Calculated properties

## Cu3V(PO4)4 (space group Pm, monoclinic)
r2SCAN meta-GGA results
net spin moment: 0.1 μB/atom

## La3Re2O10 (space group C2/m, monoclinic)
r2SCAN meta-GGA results
net spin moment: 0.0 μB/atom

## HfMn6Sn6 (space group P6/mmm)
r2SCAN meta-GGA results
net spin moment: 0.0 μB/atom

## Hf3MnB7 (space group Cmcm, orthorhombic)
r2SCAN meta-GGA results
net spin moment: 0.2 μB/atom

## Zr6AuBi (space group I4/mmm, tetragonal)
r2SCAN meta-GGA results
net spin moment: 0.0 μB/atom

## C12H32Br2NiO4S6 (space group P-1, triclinic)
r2SCAN+rVV10 results
net spin moment: 0.0 μB/atom

## V2WI12 (space group C2/m, monoclinic)
r2SCAN+U+rVV10 results
net spin moment: 0.3 μB/atom

## Cu2FeV3(PO4)6 (space group P1, triclinic)
r2SCAN+U results
net spin moment: 0.1 μB/atom

## CaEu2Cu2O6 (space group C2/c, monoclinic)
r2SCAN+U results
net spin moment: 1.3 μB/atom

## CsTlPuO4 (space group Imma, orthorhombic)
r2SCAN+U results
net spin moment: 0.0 μB/atom

## Ba2CuSn2F14 (space group C2/c)
r2SCAN+U results
net spin moment: 0.1 μB/atom

## Fr2KMo3F12 (space group R-3m)
r2SCAN+U results
net spin moment: 0.2 μB/atom

## Ni2Rh6Pt (space group C2/m)
r2SCAN meta-GGA results
net spin moment: 0.5 μB/atom

## K2Be2F7 (space group C2/m, monoclinic)
r2SCAN meta-GGA results
net spin moment: 0.1 μB/atom

## IrSbXeF12 (space group Cc, monoclinic)
r2SCAN+rVV10 results
net spin moment: 0.0 μB/atom

## NaPuMoO4(SO4) (space group I-4)
r2SCAN+U results
net spin moment: 0.4 μB/atom

## C11H19Cl2FeN2PS (space group P-1, triclinic)
r2SCAN+rVV10 results
net spin moment: 0.1 μB/atom

## Ba3Th2UN6 (space group C2/m, monoclinic)
r2SCAN meta-GGA results
net spin moment: 0.0 μB/atom

## C18H14CuN8 (space group P-1)
r2SCAN+rVV10 results
net spin moment: 0.0 μB/atom

## K3NpBr6 (space group P21/c)
r2SCAN+rVV10 results
net spin moment: 0.4 μB/atom

## AlMo4Te4Se4 (space group F-43m, cubic)
r2SCAN meta-GGA results
net spin moment: 0.1 μB/atom

## CoFeBrCl4 (space group C2/m, monoclinic)
r2SCAN+U+rVV10 results
net spin moment: 0.0 μB/atom

## CrMn2FeN (space group P4/mmm, tetragonal)
r2SCAN meta-GGA results
net spin moment: 1.3 μB/atom

## BaGaF6 (space group R-3m, rhombohedral)
r2SCAN meta-GGA results
net spin moment: 0.1 μB/atom